DFT results

## HfCrP (hafnium chromium phosphide), slab cut parallel to the (001) plane, thickness ~8 Å, Nb replacing the outermost Hf atoms
PBEsol+DMFT results
calculated energy band gap: 0.00 eV

## Sn$_{2}$GeSi$_{9}$ (space group P3m1, #156), neutral V$_\text{Sn}$ (next to 3 Ge and 1 Si), cell size N$_{atoms}$ = 48
hybrid DFT (HSE06) results
DOS within ~0.4 eV of E$_{F}$: 0.145 states/eV per atom

## Mg-Ga compound MgGa (space group Cmcm, #63)
TM results
calculated energy band gap: 0.00 eV

## BaSn$_{4}$Sb$_{2}$ (barium tin antimonide) (space group R$\bar{3}$m, #166)
MS0 results
remark: doubtful
DOS within ~0.4 eV of E$_{F}$: 0.534 states/eV per atom

## Pd$_{2}$F$_{5}$ (palladium fluoride) (space group P$\bar{1}$, #2)
mBEEF results
DOS within ~0.4 eV of E$_{F}$: 0.410 states/eV per atom

## wurtzite-stannite Cu$_{2}$ZnSnS$_{4}$, In$_\text{Zn}$, substitution level 1/4
rev-vdW-DF2 results
calculated occupied-unoccupied gap: 0.000 eV

## Sr2ZnO3 (space group Immm), P substituting for O (next to 1 Zn), 1 in 15
r²SCAN+D4 results
substitution energy E$_{sub}$: 5.59 eV

## Cu$_{2}$ZnSiS$_{2}$Te$_{2}$ (space group Fmm2, #42), Bi$_\text{Te}$, substitution level 1/8
SCAN+rVV10 results
remark: doubtful: it includes the strain energy of another functional's geometry
substitution energy E$_{sub}$: 1.20 eV

## 1T-NbS$_{2}$ (space group P$\bar{3}$m1, #164), Sb$_\text{Nb}$, substitution level 1/9
DFT-PBEsol results
remark: doubtful: it includes the strain energy of another functional's geometry
substitution energy E$_{sub}$: 3.28 eV

## Al<sub>4</sub>GaInSb<sub>6</sub> (space group Pm, no. 6), Hg incorporated on the In sublattice, 1 out of 4
hybrid DFT (HSE06) results
calculated widest DOS gap near the Fermi level E$_{F}$: 1.143 eV
calculated occupied-unoccupied gap: 0.000 eV

## Ti-Co-Al compound Ti$_{2}$Co$_{2}$Al (space group P4/mbm, #127)
DFT (r2SCAN) results
E$_{form}$: -0.37 eV/atom

## ordered AlP$_{0.25}$As$_{0.25}$Sb$_{0.5}$(11$\bar{2}$0) surface (space group P3m1, #156), 8.3 Å thin film
optB88-vdW results
remark: doubtful: it includes the strain energy of another functional's geometry
γ$_{surf}$: 0.62 J/m2

## Pd-In compound Pd$_{2}$In (space group C2/m, #12), neutral V$_\text{Pd}$ (next to 5 In and 7 Pd), 36-atom host supercell, Pd-rich regime
hybrid DFT (HSE06) results
remark: doubtful: it includes the strain energy of another functional's geometry
formation energy E$_{f}$: 1.43 eV

## Ti-Bi compound Ti$_{2}$Bi (space group I4/mmm, #139), (1 0 0) surface plane, 8.1 Å thin film
DFT (LDA) results
remark: doubtful: the cells may differ in a second way, such as a distortion that only some of them made, so their differences needn't come from the stated change
workfunction: 4.24 eV

## ordered Mg$_{0.4}$Cd$_{0.6}$S$_{0.2}$Te$_{0.8}$(11$\bar{2}$0) surface (space group R3m, #160), 8.9 Å thin film
DFT (r2SCAN) results
γ$_{surf}$: 0.27 J/m2

## Na$_{2}$Cu$_{2}$CrTe$_{4}$ (sodium copper chromium telluride) (space group C2/m, #12), (0 1 0) surface plane, 4.0 Å thin film
DFT (r2SCAN) results
DOS within ~0.2 eV of E$_{F}$: 0.314 states/eV per atom
spin polarisation near the Fermi level: 85.57 %
maximum local spin moment: 3.146 μB

## ordered SrAuP$_{0.5}$As$_{0.5}$(11$\bar{2}$0) surface (space group P$\bar{6}$m2, #187), 4.4 Å thin film
sX-LDA results
EA: 2.99 eV

## Ni$_{2}$SeTe$_{2}$(0 0 1) surface (space group P$\bar{1}$, #2), 5.0 Å thin film
r²SCAN+rVV10 results
remark: doubtful: it includes the strain energy of another functional's geometry
γ$_{surf}$: 0.42 J/m2

## cubic MoC (space group Fm$\bar{3}$m, #225)
LAK results
volume: 10.6 Å3/atom

## LiTiTe2 (space group P-3m1)
DFT (r2SCAN) results
DOS within ~0.2 eV of E$_{F}$: 0.470 states/eV per atom
⟨v$_{F}$⟩: 1.576 10⁵ m/s
spin polarisation near the Fermi level: 97.86 %
maximum local spin moment: 0.995 μB

## ordered Mg$_{0.2}$Cd$_{0.4}$Zn$_{0.4}$S(0 1 0) surface (space group Imm2, #44), 7.9 Å thin film
DFT (r2SCAN) results
IP: 6.30 eV

## LaYGa$_{2}$O$_{6}$ (lanthanum yttrium gallium oxide) (space group R32, #155)
DFT (r2SCAN) results
hole effective mass (harmonic mean over directions): 1.656 m₀

## La$_{3}$RhZn$_{3}$SnGe (space group P$\bar{6}$, #174)
MS-PBEl results
remark: doubtful: it includes the strain energy of another functional's geometry
E$_{form}$: -0.66 eV/atom

## Ru$_{2}$IrRhCo$_{5}$Pt (space group Cm, #8)
MACE-MPA-0 (machine-learned potential) results
incompressibility: 243 GPa